MnS (P63/mmc), at 5 GPa | DFT-r2SCAN | net magnetic moment μ: 0.00 Bohr magnetons per atom
Ba₂FeO₆Ta (P4/mmm) | DFT-HSE06 | maximum site-projected spin moment: 4.234 μ_B
ordered Mo₂Ga₀.₅Al₀.₅C (P6̄m2) | MACE-MPA-0 (machine-learned potential) | elastic stiffness constant C44: 94.30 GPa | VRH Poisson's ratio: 0.290 | longitudinal sound velocity v_l (polycrystalline): 6.167 km/s | transverse acoustic velocity v_T in polycrystalline form: 3.353 km/s | elastic-constant Debye temperature T_D: 470.5 K
CIn₂OTi₄ (P3̄m1), biaxially strained by -0.5% in the (0001) plane | MACE-MPA-0 (machine-learned potential) | atomic volume: 14.8 Å³ per atom
MoReS₈Sn₂ (Pmm2) | DFT (LDA) | DOS near E_F (about ±0.4 eV): 0.350 states/eV per atom
CoNiO₂ (P2/m), biaxially strained by +0.8% in the (100) plane | AM05 (remark: doubtful) | DOS near E_F (about ±0.4 eV): 1.049 states/eV per atom
K3MoBr6 (Fm-3m), on the lattice of K3MoCl6 | SCAN | net magnetic moment μ: 0.30 Bohr magnetons per atom
ordered Cd₀.₅Zn₀.₅O (P3m1), biaxially strained by +2.25% in the (0001) plane | DFT-PBE (remark: doubtful: the gap is so narrow that the bands may be crossed or inverted) | computed electronic band gap: 0.07 eV
YLuAl2O6 (P-3m1), +1.6% biaxial strain in the (10-10) plane | RPBE | m_e*: 0.39 m₀
H₂OTi (P4/mmm) | DFT-PBE | atomic volume: 12.6 Å³ per atom
SnGeO4 (Immm) | DFT-PBE | ρ: 6.321 g cm⁻³ | average nearest-neighbor distance: 1.950 Å | unit-cell edge length a: 6.607 Å | unit-cell edge length b: 6.616 Å | lattice parameter c: 12.28 Å
CoLuO₇Si₂ (Cmme) | PBE+U | atomic volume: 10.4 Å³ per atom
MnSe₃Sn (R3) | DFT-r2SCAN | computed electronic band gap: 0.00 eV
CoNi2Cu4 (Imm2), +2.25% uniaxial strain along [010] | MACE-MPA-0 (machine-learned potential) | strain energy: 1.910 meV atom⁻¹ | uniaxial tensile stress (negative in compression): 2.459 GPa
Ag₅NiSn₂ (Pmmn) | DFT-PBEsol | lowest zone-center optical phonon frequency (negative if imaginary): 36.70 cm^-1
Se₂Sn (P6₃mc), in the SnS₂ lattice | PBE+D3(BJ) | K_0: 69 GPa
ordered Cd₀.₅Hg₀.₅S (P4̄m2) | DFT-PBE | K_0: 52 GPa
C₇Ge₅ (P3m1), biaxially strained by -2% in the (0001) plane | rVV10 | lattice strain Δd/d_0 of the (0001) planes: 0.164 %
N₂ScY (P4/mmm), uniaxial strain ∥ [110]: +2%, transverse dimensions constant | DFT-PBEsol | average nearest-neighbor distance: 2.337 Å | smallest first-neighbour distance of yttrium: 2.337 Å | maximum first-shell Y–neighbour separation r_max: 2.391 Å
Ge₂Sc₂Se₅ (P3̄m1) | DFT-PBE | m_e*: 0.24 m₀
TaVS5 (Pm) | DFT-PBE | enthalpy of formation: -0.50 eV/atom
CuSbTe₂ (R3̄m) | r2SCAN+SOC | computed electronic band gap: 0.00 eV
InNaO₂ (R3̄m), biaxially strained by +0.8% in the (0001) plane | revPBE+D3 | atomic volume: 13.2 Å³ per atom
ordered HfSn₀.₅Si₀.₅O₄ (I4̄m2), biaxially strained by -4.5% in the (110) plane | DFT-r2SCAN | m_e*: 0.60 m₀
Sn3PbGe4Si4 (Cm), +1% uniaxial strain along [010] | DFT-r2SCAN | strain energy: 0.813 meV atom⁻¹ | uniaxial tensile stress (negative in compression): 1.075 GPa
NbReSi₄ (C2/m), +2.4% biaxial (001) strain at constant perpendicular cell length | DFT-PBE | DOS near E_F (about ±0.2 eV): 0.219 states/eV per atom | strain energy: 23.34 meV atom⁻¹ | average in-plane normal stress (+ tensile, − compressive): 10.74 GPa
BGaS₂ (P6̄m2) | DFT (LDA) (remark: without LO-TO splitting) | top zone-centre optical mode: 975 cm^-1
MoCo2B4 (Immm) | MACE-MPA-0 (machine-learned potential) | enthalpy of formation: -0.41 eV/atom
CaO₆Sc₂Zr (I4̄2m) | SevenNet-l3i5 (machine-learned potential) | enthalpy of formation: -3.14 eV/atom
GdYSi4 (I-4m2) | DFT-PBEsol | unit-cell edge length a: 3.952 Å | lattice parameter c: 14.42 Å | ρ: 5.287 g cm⁻³ | average nearest-neighbor distance: 2.565 Å
BePS₄Sc₃ (P4̄3m) | DFT-PBE (remark: without LO-TO splitting) | top zone-centre optical mode: 629 cm^-1
NbSSe (P6̄m2), 35% unlike-species pairs, P6̄m2 ordering | PBE+D3(BJ) | ρ: 5.868 g cm⁻³ | average nearest-neighbor distance: 2.516 Å | unit-cell edge length a: 3.358 Å | lattice parameter c: 23.64 Å